Simulation summary

a calculation of the electrons' pair interaction (RPA screening on LDA's bands) gives NbTa2 (Fmmm, #69) a screened Coulomb parameter N(EF)⟨W⟩_FS of 0.39.